Task: estimate the WC result for cubic C₆CoCs₂N₆Na in Fm3̄m, cubic.
Answer: m_h* (harmonic average over directions) 5.082 m₀